Formula	Case	Theory	Remark	Result
gaseous FeO2	name: iron dioxide	r2SCAN-D4//ωB97X-D3(BJ)	not checked against measurements; a ground state's spin is unsure; lacks the spin-orbit correction	adiabatic ionization energy (the cation is rearranged) 10.60 eV
amorphous Al₂O₃ film surface with an areal OH density of 7.2/nm²	reaction O-H* + Hf(OiPr)4 → O-Hf(OiPr)3* + iPrOH (Hf(OiPr)4 = tetraisopropoxohafnium), surface cell area 2.22 nm², p = 10 Pa	transition-state theory on optB88-vdW//r2SCAN+rVV10	r2SCAN+rVV10 missed its lab check on sticking probabilities; a higher saddle may lie on the way; an upper limit; includes a surface proton's move; no saddle was found; one patch of a glass that a learned potential made; the slab has a lower form	log10 of the net rate per site in s⁻¹, ignoring competing reactions (150 °C) 4.1; log10 of the net rate per site in s⁻¹, ignoring competing reactions (250 °C) 4.1; log10 of the net rate per site in s⁻¹, ignoring competing reactions (350 °C) 4.0; log10 of the net rate per site in s⁻¹, ignoring competing reactions (450 °C) 4.0